First-principles data

crystal & symmetry & case & functional & remark & result \\
\hline
polar orthorhombic hafnia & Pca2$_{1}$ & $\mathrm{Si_{Hf}}$-$\mathrm{N_{O}}$ associate, charge +3, at a 3-fold site of O, C1 symmetry, local vibrational mode: the 2nd highest of 2 & HSE06 at r2SCAN's lattice & its lab check passed, but had no case like this & harmonic frequency 865 cm^-1 \\
single Pd_Ni substitutional defect in the first atomic layer of ferromagnetic Ni(111) & - & - & rev-vdW-DF2 & - & perpendicular height of palladium measured from the outermost atoms of the clean surface 0.20 Å; off-site relaxation distance of palladium 0.20 Å; distance between Pd and the closest Ni atom 2.52 Å; net Bader charge of Pd -0.30 e; change in the slab's total magnetization -0.4 μ_B; largest host-lattice atomic displacement u$_{max}$ 0.04 Å \\
orthorhombic Hf$_{0.5}$Zr$_{0.5}$O$_{2}$ thin film between (111)-oriented TiN electrodes & - & Ti atom (bonded to 3 N at 2.04 to 2.13 Å, 1 O at 2.25 Å and 1 Si at 2.57 Å; bonded to the added Si; in the electrode's outer plane that the polarization points towards) at Si on Zr's site (2.1 Å into the orthorhombic Hf0.5Zr0.5O2 from the electrode's outer plane that the polarization points towards) in a stack & PBEsol ΔSCF on r2SCAN geometries & atoms' shifts narrowly missed their lab check; one small model of the interface; includes a wider rearrangement of the stack; atoms move off their sites; the stack's own moments are left out & Ti 2p chemical shift relative to the same atom in the absence of the defect -0.33 eV; initial-state Ti 2p binding energy shift relative to the same atom in the defect-free structure -0.45 eV; core-hole screening contribution to the Ti 2p shift with respect to the same atom in the absence of the defect 0.12 eV \\
Rh(acac)3 adsorbed on Rh(211) precovered with 5.6 Al per nm² & - & 1.78 nm² cell, acac: acetylacetonate & r2SCAN+rVV10//rev-vdW-DF2 & the same calculation in rev-vdW-DF2 missed its lab check on clean surfaces; the slab's lower magnetic state isn't used & surface binding energy of the adsorbate, E$_{b}$ (negative if bound) -3.68 eV; shift in adsorption energy vs. the clean surface (positive if weaker) -0.20 eV \\
the aqueous oxidation of the Si-Si bond of Si(OH)3-SiH2BH3⁻ (a cluster model of boron-doped silicon) by H2O2 & - & 3 further explicit waters, etchant at 1 mol/L, one-step oxidation & PBE0-D3(BJ)/SMD//B3LYP-D4 & this method missed its lab check; the change with temperature is unreliable & log10 of the Eyring rate constant per bond (s⁻¹) at 80 °C and 1 M etchant -5.0 \\
ordered Hf$_{0.5}$Zr$_{0.5}$O$_{2}$ & Pc & $\mathrm{Y_{Hf}}$-$\mathrm{C_{O}}$ associate, polar orthorhombic phase, Hf and Zr in alternate (001) planes, charge 0, spin 1/2, on the O site with 2 Hf and 2 Zr at a mean 2.19 Å, about C1 symmetry, nucleus: O with 2 Zr at 1.99 to 2.15 Å and 1 Y at 2.25 Å, 2.62 Å from the atom with the most spin & r2SCAN on HSE06 geometries & this charge is never the stable one; in a test radical the isotropic part was over 25% off the all-electron value & isotropic part of the ¹⁷O hyperfine tensor -19.2 MHz; A$_{dip}$(¹⁷O) (A∥ = A$_{iso}$ + 2A_dip) -5.50 MHz \\
α-quartz SiO2(10-10) with 7.6 vicinal silanols per nm² & - & band of the antisymmetric Si-O stretch of O bonded to two Si (one mode per cell) at the reacting site after the step O-H* + SiMe3(NMe2) → O-SiMe3* + HNMe2, 1.3 nm² cell & rev-vdW-DF2 & the product may have lower forms & bond length averaged over the stretching bonds 1.658 Å \\
titanium substituted for silicon at the (114)[1$\bar{1}$0] symmetrical tilt grain boundary in C11b-structured MoSi$_{2}$ & - & A = 0.81 nm² per solute & RPBE & not checked against measurements; the fracture surfaces are metastable & effect of solute on work of separation, per solute atom, Rice-Wang (positive = cohesion-enhancing, negative = embrittling), ground-state solute site on either fracture surface 0.42 eV \\
zincite (zinc oxide) & - & $\mathrm{Cu_{Zn}}$ defect, q = +1, S = 2/2, without phonon–carrier scattering, n$_{def}$ = 1×10²⁰ cm⁻³ & HSE06 (partly with r2SCAN force constants) + T-matrix and Boltzmann transport & the same calculation in r2SCAN missed its lab check on dopants that give free carriers; leaves out scattering by the defect's spin or reorientation; the change in the bonds probably reaches beyond the atoms calculated; from a small supercell, whose images affect the defect strongly & average phonon-defect scattering rate at 1.5 THz due to the mass difference only 0.00068 ns⁻¹; average phonon-defect scattering rate at 2 THz due to the mass difference only 0.0025 ns⁻¹; average phonon-defect scattering rate at 3 THz due to the mass difference only 0.034 ns⁻¹; average phonon-defect scattering rate at 4 THz due to the mass difference only 0.065 ns⁻¹ \\
Cl-doped cubic ZnS (F-43m) with 6.25% of the S sites substituted (1.6×10²¹ cm⁻³) & - & periodic dopants in charge state q = 0, undoped lattice parameters from r2SCAN & DFT-r2SCAN & not checked against measurements; rough, as the carriers share unlike valleys & mean stress-free linear lattice strain 0.684 %; relative change in lattice parameter per unit dopant concentration 4.28 Å³; calculated band gap change due to dopant-induced lattice strain alone -0.095 eV \\
an O vacancy with added 2 H near the interface of HfO2 on Ge(001) & - & 0.4 Å into the amorphous HfO2 from interface 1, the upper (001) face of Ge against HfO2 & HISS & one site in one model; shallow levels aren't counted; the passivant doesn't stay bonded at the defect; includes a wider rearrangement of the stack & stable charge state at the Ge VBM 2 e; defect charge state with the Fermi level at the Ge conduction band edge 0.00 e \\
pentatitanium trisilicide (Ti$_{5}$Si$_{3}$) & P6$_{3}$/mcm & hafnium diffusion via vacancies, substitutional on the Ti site, paired with V_Ti & RPBE on r2SCAN geometries & the same calculation in r2SCAN missed its lab check; a structure wasn't relaxed in its final electronic state & extrinsic diffusion activation energy (fixed vacancy concentration) 2.71 eV \\
amorphous InZnO_x (In/Zn = 1/1) & - & Zn atom (bonded to 4 O; 2.41 Å from the defect) at an O vacancy with one H 3.4 Å away (charge -1; as H on metal; the missing O was bonded to 3 In and 1 Zn; the metals nearest to the vacant site are Zn at 1.6 Å, In at 1.9 Å, In at 1.9 Å, In at 2.8 Å and In at 3.4 Å) & DFT-r2SCAN & not checked against measurements; a learned potential made the glass; it may ionize in a larger cell; metals trap two of the electrons, and in HSE06 such forms are almost never as stable as charge +1; without the cell's charged background, about 0.2 eV higher per unit of positive charge; with the core hole its sign may differ & initial-state Zn 1s core-level binding energy shift relative to the Zn average in the defect-free film 0.31 eV; initial-state zinc 1s core-electron binding energy minus that of the same atom without the defect 0.11 eV \\
BP (F-43m) with C replacing 1.56% of the P atoms (6.7×10²⁰ cm⁻³) & - & periodic dopants in charge state q = 0, undoped lattice parameters from r2SCAN & DFT-r2SCAN & the same calculation in HSE06 missed its lab check & Δm*$_{opt}$/m*$_{opt}$ due to SOC (undoped host, rigid bands, same p) 2 % \\
O-vacancy–Cl complex near the SiO$_{2}$/Si$_{0.75}$Ge$_{0.25}$(001) interface (Si$_{0.75}$Ge$_{0.25}$ strained to Si) & - & 0.3 Å from interface 1 on the Si$_{0.75}$Ge$_{0.25}$ side & DFT-HSE06 & one site in one model; this method missed its lab check & Fermi-contact term A$_{iso}$ for Si-29, atom of highest spin density, q = 0 -420.8 MHz \\
substitutional Cl at the O site in amorphous InGaZnO$_{4}$ & - & parent site O, CN = 4: Zn (1.91 Å), In (2.16, 2.16, 2.29 Å) & DFT-r2SCAN & a learned potential made the glass; not checked against measurements; one site in one model & V_O filling energy per ½Cl$_{2}$ (charge 0 vacant, +1 occupied, ε$_{F}$ at the CBM, negative if energy is released) -1.65 eV; V_O filling energy per ½Cl$_{2}$ (charge +2 vacant, +1 occupied, ε$_{F}$ at the CBM, negative if energy is released) -2.16 eV \\
an extra Rh atom in amorphous As2Se3 & - & charge +3, Fermi level at mid-gap, mean over cells' lowest sites & HSE06 on r2SCAN geometries & not checked against measurements; a learned potential made the glass; the guest binds to a flaw of the glass in some cells & solution energy relative to a free Rh atom -3.89 eV \\
the reaction CH3OH* → CH3* + OH* on Mo(110) precovered with 1.1 PhMe per nm² & - & 1.75 nm² cell & harmonic transition-state theory on r2SCAN+rVV10//rev-vdW-DF2 & the same calculation in rev-vdW-DF2 missed its lab check on clean surfaces' barriers & decadic logarithm of the forward rate coefficient in s⁻¹ at 200 °C 5.0; decadic logarithm of the forward rate coefficient in s⁻¹ at 300 °C 6.5; decadic logarithm of the forward rate coefficient in s⁻¹ at 400 °C 7.6; log10 of the reverse reaction rate per site in s⁻¹ at unit coverages and 300 °C -12.8 \\
amorphous mixed oxide of indium, gallium and zinc in the atomic proportions 1:4:1 & - & In atom (neighbours O at 2.07, 2.10, 2.12, 2.13 and 2.14 Å; nearest metal Ga at 3.30 Å; 3.12 Å from the defect) at an O vacancy with one H 2.2 Å away (charge 0; as H on metal; the missing O was bonded to 3 Ga; the metals nearest to the vacant site are Ga at 1.6 Å, Ga at 1.7 Å, Ga at 2.4 Å, Ga at 3.7 Å and Ga at 3.7 Å) & HSE06 on r2SCAN geometries & a learned potential made the glass; this form is never the stable one in HSE06 & spin-up minus spin-down s-electron count in the atomic PAW sphere -0.001 electrons; n$_{p}$↑ − n$_{p}$↓ within the atomic PAW sphere 0.000 electrons; d contribution to the atomic spin moment inside the PAW sphere 0.001 electrons \\
ZB indium phosphide & - & $\mathrm{O_{P}}$-$\mathrm{Be_{In}}$ associate, charge 0, C3v symmetry, atom: the defect's O, with 3 In as neighbours & DFT-r2SCAN & - & largest principal self-force constant with all other atoms frozen 9.37 eV/Å²; on-site force constant along the intermediate principal axis (all other atoms fixed) 9.36 eV/Å²; smallest eigenvalue of the on-site force-constant matrix with all other atoms held fixed 2.82 eV/Å² \\
γ-InSe (R3m) with Sn on 2% of the In sites (3.4×10²⁰ cm⁻³) & - & bulk layered crystal, periodic array of neutral dopants, site beside 3 Se and 1 In (in its layer's upper half, along z), at the undoped r2SCAN+rVV10 lattice, site symmetry m, no spin-orbit coupling & TASK on r2SCAN+rVV10 geometries & not checked against measurements; another form is close in energy, and other methods may prefer it; one dopant per cell can't show mixed charge states & no. of free carriers per dopant (host conduction or valence band) 0.00 \\
Si–H bond oxidation in SiH(OH)$_{2}$-H by aqueous peracetic acid (PAA) & - & 3 extra explicit H2O, [etchant] = 1 M, multistep oxidation pathway & ωB97M-V/SMD//B3LYP-D4 & this method missed its lab check & ΔE‡_elec(gas) contribution to ΔG‡ (25 °C) 51.2 kJ mol⁻¹; continuum solvation contribution to the Gibbs energy of activation at 25 °C -10.8 kJ mol⁻¹; ZPE contribution to ΔG‡ at 25 °C 5.4 kJ mol⁻¹; thermal enthalpy contribution to ΔG‡ at 25 °C -4.4 kJ mol⁻¹; entropic contribution (−TΔS‡) to the Gibbs free energy of activation at 25 °C 58.1 kJ mol⁻¹ \\
amorphous In-Ga oxide (In:Ga = 1:2) & - & O atom (bonded to 2 In and 1 Ga; 2.85 Å from the defect) at an O vacancy with one H 2.3 Å away (charge -1; as H on metal; the missing O was bonded to 1 In and 3 Ga; the metals nearest to the vacant site are Ga at 1.6 Å, Ga at 1.7 Å, Ga at 2.3 Å, In at 2.7 Å and Ga at 3.3 Å) & LAK on r2SCAN geometries & such values missed their lab check; a learned potential made the glass; metals trap two of the electrons, and in HSE06 such forms are almost never as stable as charge +1 & oxygen-17 quadrupolar coupling C_Q 4.70 MHz \\
amorphous GaZnO_x (Ga/Zn = 5/1) & - & Ga atom (bonded to 4 O; 2.53 Å from the defect) at interstitial H (charge +1; as a hydroxyl; nearest metals Ga at 2.5 Å, Ga at 2.6 Å, Ga at 3.1 Å, Ga at 3.4 Å and Ga at 3.5 Å) & LAK on r2SCAN geometries & such values missed their lab check; a learned potential made the glass & C_Q(⁷¹Ga) -18.8 MHz \\